| Compound | Symmetry | System | Method | Remark | Solute–vacancy binding enthalpy at 0 K (positive when the pair is bound) [eV] |
|---|---|---|---|---|---|
| Al3Sc | Pm-3m | Cu migration by the vacancy mechanism, on Al's site, paired with a vacancy of Al | optB86b-vdW on r²SCAN geometries | not checked against measurements | -0.10 |
| TiN | Fm-3m | vacancy-mediated migration of Mo, substitutional on the Ti site, paired with V_Ti | RPBE on r²SCAN geometries | not checked against measurements | 0.13 |
| CuAl2 | I4/mcm | vacancy-mediated migration of Sn, substitutional on the Al site, paired with V_Al | RPBE on r²SCAN geometries | not checked against measurements | 0.28 |
| RuAl | Pm-3m | vacancy-mediated migration of Ag, substitutional on the Ru site, paired with V_Ru | RPBE on r²SCAN geometries | not checked against measurements | 0.20 |
| NiAl | Pm-3m | vacancy-mediated migration of Ta, substitutional on the Al site, paired with V_Al | RPBE on r²SCAN geometries | not checked against measurements | 0.31 |
| NiSi | Pnma | vacancy-mediated migration of Al, at a Si lattice site with a paired Si vacancy, cell axes ordered b < a < c | RPBE on r²SCAN geometries | not checked against measurements | -0.07 |
| TaSi2 | P6222 | vacancy-mediated migration of Pt, substitutional on the Ta site, paired with V_Ta | optB86b-vdW on r²SCAN geometries | not checked against measurements | 0.31 |
| ZrN | Fm-3m | vacancy-mediated migration of Mn, substitutional on the N site, paired with V_N | r2SCAN | not checked against measurements | 0.05 |
| MoSi2 | I4/mmm | vacancy-mediated migration of Li, substitutional on the Si site, paired with V_Si | optB86b-vdW on r²SCAN geometries | not checked against measurements; may not be converged with the cell's size | -0.59 |
| TiAl3 | I4/mmm | vacancy-mediated migration of Pt, substitutional on the Al site, paired with V_Al | PBEsol on r²SCAN geometries | not checked against measurements; the host rearranges differently round the pair and the lone vacancy | 0.44 |